At the DFT (r2SCAN) level, La2ZnRuO6 (space group R-3) shows an rms displacement of La along c at 298 K of 0.088 Å, a u_rms of La perpendicular to c at 298 K of 0.080 Å, an rms displacement of Zn along c at 298 K of 0.074 Å, a u_rms of Zn perpendicular to c at 298 K of 0.074 Å, an rms displacement of Ru along c at 298 K of 0.060 Å and a u_rms of Ru perpendicular to c at 298 K of 0.060 Å.
According to DFT (r2SCAN), Pb2CdTeO6 (space group C2/c) has an RMS atomic displacement (Pb, a axis, 298 K) of 0.106 Å, a Pb rms displacement from equilibrium along b, ⟨u_b²⟩^(1/2), at 298 K of 0.099 Å, an rms displacement of Pb along c at 298 K of 0.099 Å, an RMS atomic displacement (Cd, a axis, 298 K) of 0.087 Å, a Cd rms displacement from equilibrium along b, ⟨u_b²⟩^(1/2), at 298 K of 0.097 Å and an rms displacement of Cd along c at 298 K of 0.081 Å.
According to DFT (r2SCAN), BaBiAlO4 (space group P21/m) has an RMS atomic displacement (Ba, a axis, 298 K) of 0.100 Å, a Ba rms displacement from equilibrium along b, ⟨u_b²⟩^(1/2), at 298 K of 0.120 Å, an rms displacement of Ba along c at 298 K of 0.094 Å, an RMS atomic displacement (Bi, a axis, 298 K) of 0.104 Å, a Bi rms displacement from equilibrium along b, ⟨u_b²⟩^(1/2), at 298 K of 0.118 Å and an rms displacement of Bi along c at 298 K of 0.094 Å.
At the DFT (r2SCAN) level, Dy2O2(SO4) (space group C2/c) shows an RMS atomic displacement (Dy, a axis, 298 K) of 0.074 Å, a Dy rms displacement from equilibrium along b, ⟨u_b²⟩^(1/2), at 298 K of 0.066 Å, an rms displacement of Dy along c at 298 K of 0.067 Å, an RMS atomic displacement (S, a axis, 298 K) of 0.072 Å, a S rms displacement from equilibrium along b, ⟨u_b²⟩^(1/2), at 298 K of 0.065 Å and an rms displacement of S along c at 298 K of 0.069 Å.